crystal; theory; nearest-neighbor Os-Os distance (shortest) [Å]
(314̄2) twin grain boundary in hcp osmium; r²SCAN; 2.41